DFT results

## Sc2O2S (space group P63/mmc)
r2SCAN results
density ρ: 3.78 g cm⁻³
decomposition energy (negative if stable): -34 meV/atom
E_coh: 6.68 eV atom⁻¹

## Lu3Zr4Pd8 (space group I4/mmm)
r2SCAN results
density ρ: 10.14 g cm⁻³
decomposition energy (negative if stable): 46 meV/atom
E_coh: 5.34 eV atom⁻¹
density of states at the Fermi energy: 0.69 per eV per atom

## NaLuSnO4 (space group Pnma)
r2SCAN+rVV10 results
density ρ: 7.08 g cm⁻³
decomposition energy (negative if stable): 57 meV/atom
E_coh: 5.56 eV atom⁻¹

## BaBe2O3 (space group R3)
r2SCAN+rVV10 results
density ρ: 4.61 g cm⁻³
E_coh: 6.05 eV atom⁻¹

## Li2SO4 (space group Fd-3m)
r2SCAN results
density ρ: 2.97 g cm⁻³
E_coh: 4.44 eV atom⁻¹
experiment: Li2SO4 (monoclinic, P21/c): density 2.22 g/cm³

## PbGeTeO6 (space group P312)
r2SCAN+rVV10 results
density ρ: 6.85 g cm⁻³
decomposition energy (negative if stable): -16 meV/atom
E_coh: 4.47 eV atom⁻¹

## Na2ZrCl6 (space group R-3)
r2SCAN+rVV10 results
density ρ: 2.54 g cm⁻³
decomposition energy (negative if stable): -23 meV/atom
E_coh: 3.95 eV atom⁻¹
experiment: Na2ZrCl6 (P-3m1): density 2.43 g/cm³ (298 K)

## Nb2MoGaN (space group Cmcm)
r2SCAN results
density ρ: 8.57 g cm⁻³
decomposition energy (negative if stable): 134 meV/atom
E_coh: 5.83 eV atom⁻¹
density of states at the Fermi energy: 0.51 per eV per atom

## LaAcTh4 (space group P-3m1)
r2SCAN+rVV10 results
density ρ: 10.62 g cm⁻³
decomposition energy (negative if stable): 40 meV/atom
E_coh: 5.54 eV atom⁻¹
density of states at the Fermi energy: 1.24 per eV per atom

## beta-Zn2P2O7
r2SCAN results
density ρ: 4.28 g cm⁻³
decomposition energy (negative if stable): 7 meV/atom
E_coh: 4.87 eV atom⁻¹
experiment: Zn2P2O7 (α, C2/c): density 4.1 g/cm³ (directly measured density)

## CaYAu (space group F-43m)
r2SCAN results
density ρ: 6.16 g cm⁻³
E_coh: 3.71 eV atom⁻¹
density of states at the Fermi energy: 0.997 per eV per atom

## K6PCl3 (space group R3)
r2SCAN+rVV10 results
density ρ: 1.63 g cm⁻³
decomposition energy (negative if stable): 97 meV/atom
E_coh: 2.72 eV atom⁻¹

## U2PtC2 (space group I4/mmm)
r2SCAN results
density ρ: 14.55 g cm⁻³
decomposition energy (negative if stable): 0 meV/atom
E_coh: 6.86 eV atom⁻¹
density of states at the Fermi energy: 0.63 per eV per atom

## Li2CeN2 (space group P-3m1)
r2SCAN+rVV10 results
density ρ: 5.06 g cm⁻³
decomposition energy (negative if stable): -121 meV/atom
E_coh: 4.59 eV atom⁻¹

## rock-salt CsBr (space group Fm-3m)
r2SCAN+rVV10 results
density ρ: 3.75 g cm⁻³
decomposition energy (negative if stable): 42 meV/atom
E_coh: 3.15 eV atom⁻¹
experiment: CsBr (CsCl type, Pm-3m): density 4.4 g/cm³; CsBr (Pm-3m): cohesive energy 139.7 kcal/mol (experimental atomization energy per formula unit)

## B2 RuGa (space group Pm-3m)
r2SCAN results
density ρ: 10.52 g cm⁻³
decomposition energy (negative if stable): 5 meV/atom
E_coh: 4.89 eV atom⁻¹
density of states at the Fermi energy: 0.88 per eV per atom

## BaSrCu4 (space group P6/mmm)
r2SCAN results
density ρ: 5.73 g cm⁻³
decomposition energy (negative if stable): 41 meV/atom
E_coh: 3.24 eV atom⁻¹
density of states at the Fermi energy: 0.49 per eV per atom

## LaRh4B4 (space group P42/n)
r2SCAN results
density ρ: 8.56 g cm⁻³
decomposition energy (negative if stable): 19 meV/atom
E_coh: 6.26 eV atom⁻¹
density of states at the Fermi energy: 0.28 per eV per atom

## Ba3InN (space group Pm-3m), ISPIN = 1
r2SCAN+rVV10 results
density ρ: 5.26 g cm⁻³
E_coh: 3.36 eV atom⁻¹
density of states at the Fermi energy: 1.323 per eV per atom

## Bi2Mn12O25 (space group I4/m)
r2SCAN+U results
density ρ: 5.81 g cm⁻³
decomposition energy (negative if stable): 4 meV/atom
density of states at the Fermi energy: 0.07 per eV per atom

## Ti2Sb (space group I4/mmm)
r2SCAN+rVV10 results
density ρ: 6.40 g cm⁻³
E_coh: 4.77 eV atom⁻¹
density of states at the Fermi energy: 0.73 per eV per atom

## DyLuS3 (space group Pnma)
r2SCAN results
density ρ: 6.93 g cm⁻³
decomposition energy (negative if stable): 20 meV/atom

## LiGdOSe (space group R-3m)
r2SCAN results
density ρ: 6.11 g cm⁻³
decomposition energy (negative if stable): 20 meV/atom
E_coh: 5.34 eV atom⁻¹

## ZnF2 (space group I-42d)
r2SCAN results
density ρ: 2.44 g cm⁻³
decomposition energy (negative if stable): 198 meV/atom
E_coh: 3.47 eV atom⁻¹
experiment: ZnF2 (P42/mnm): cohesive energy 244.8 kcal/mol; ZnF2 (tetragonal, P42/mnm): density 4.9 g/cm³